First-principles data

With r2SCAN+rVV10, we obtain for tetragonal KLiHgTe2 [No. 119] a basal-plane hole effective mass of 1.2 m_0 and a m*_h,∥c of 0.23 m_0.
With r²SCAN, we obtain for ScMnRh2 [Fm-3m] a real relative permittivity (n² − k²) at 633 nm of -4.8 and an imaginary dielectric function ε_2(633 nm) of 23.
Calculations on tetragonal CaRh4In8 [No. 139] with r²SCAN yield a compression modulus of 109 GPa.
With r²SCAN, we obtain for Ba2B4Se13 [P21/c] a ΔE(VB1–VB2) of 0.00 eV.
With r2SCAN shifted to the HSE06 gap, we obtain for cubic LaAlF6 [No. 225] a RI (long-wavelength limit) of 1.36, an optical permittivity ε_opt of 1.85, a n at 589 nm of 1.37, an Abbe coefficient of 110, a photon energy at which the direct absorption coefficient reaches 1 μm⁻¹ of 9.40 eV and a computed absorption onset relative to the band gap of 0.14 eV.
Calculations on hexagonal BaGePoO6 [No. 188] with r²SCAN yield a density of states effective mass for electrons of 0.62 m_0, an effective density of states for electrons at T = 300 K of 1.2e+19 cm^-3, a splitting between the lowest and second-lowest conduction bands of 0.27 eV, an effective mass of holes of 2.4 m_0, a m*_DOS,h of 3.9 m_0 and an effective valence band density of states (300 K) of 1.9e+20 cm^-3.
With r2SCAN+rVV10, we obtain for SrSbAs [Cmm2] a 4p-projected electron count per As site in the occupied bands of 3.9 and a centre of gravity of the occupied As 4p states with respect to the Fermi energy of -2.88 eV.
With r²SCAN, we obtain for TiPdSi [P21/m] an avg. Bader vol. (Ti) of 10.4 Å³, an avg. Bader vol. (Pd) of 18.1 Å³ and an avg. Bader vol. (Si) of 15.6 Å³.
With r2SCAN+rVV10, we obtain for triclinic C18H16Cl2N2O2 [No. 2] an effective mass of electrons of 2.90 m_0.
Calculations on monoclinic Cs2TeF7 [No. 15] with r²SCAN yield a formation energy from the elements of -2.51 eV atom⁻¹.
Calculations on monoclinic rubidium hydrogen sulfate (RbHSO4) [No. 14] with r²SCAN yield a density of states effective mass for electrons of 0.52 m_0, an effective density of states for electrons at T = 300 K of 9.4e+18 cm^-3, a splitting between the lowest and second-lowest conduction bands of 1.96 eV, an effective mass of holes of 32 m_0, a m*_DOS,h of 26 m_0 and an effective valence band density of states (300 K) of 3.3e+21 cm^-3.
With r²SCAN, we obtain for CsLiF2 [C2/c] a K/G of 2.76, a longitudinal sound velocity v_L of 3.40 km/s, a shear-wave speed c_s of 1.68 km/s, an average sound velocity of 1.88 km/s, a θ_D of 215 K and a minimum lattice contribution to the thermal conductivity of 0.55 W/(m K).
With r²SCAN, we obtain for Zr6In2C [P4/mmm] a plasma frequency of 2.81 eV, a √⟨v_F²⟩ of 2.86 ×10⁵ m/s and a product of electrical resistivity ρ and carrier mean free path λ of 19.4 ×10⁻¹⁶ Ω m².
With r²SCAN, we obtain for TiMn4Al3 [P4/mmm] a formation energy from the elements of -0.27 eV atom⁻¹.
With r²SCAN, we obtain for rhombohedral CaPd4GaSn2 [No. 166] (remark: metallic, and in good metals electrons carry most of the heat) a K/G of 3.00, a longitudinal sound velocity v_L of 3.59 km/s, a shear-wave speed c_s of 1.73 km/s, an average sound velocity of 1.94 km/s, a θ_D of 217 K and a minimum lattice contribution to the thermal conductivity of 0.55 W/(m K).
Calculations on tetragonal Cs2RuBr5Cl [No. 107] with r2SCAN+rVV10 yield a ΔE_hull of 3 meV/atom, an E_coh of 3.17 eV atom⁻¹ and a calculated density of 4.57 g/cc.